With MACE-MPA-0+D3(BJ) (machine-learned potential), we obtain for Al₂NP (R3m, no. 160) (strained +1.12% in shear between [0001] and [11̄00]) (remark: without LO-TO splitting) a highest optical phonon frequency at Γ of 654 cm-1. With r2SCAN, we obtain for HfTi₂MoSi₄ (Pmmm, no. 47) a density of states N(E) averaged over approximately E_F ± 0.2 eV of 0.523 states/eV per atom.